Computed values

Formula  Symmetry  Case  Functional  Remark  Result
ruthenium  P6_3/mmc, No. 194  pair of carbon and nitrogen interstitials, 96-atom host supercell  PBEsol on rescaled r²SCAN geometries  not checked against measurements; may not be converged with the k-mesh  binding energy (of the most stable configuration found, positive if they attract) 0.017 eV
the gas-phase dissociative electron attachment e⁻ + ZrPh(OMe)3 → Zr(OMe)3⁻ + Ph  -  -  ωB97M-V//ωB97X-D3(BJ)  not checked against measurements  thermochemical threshold energy at 0 K 3.28 eV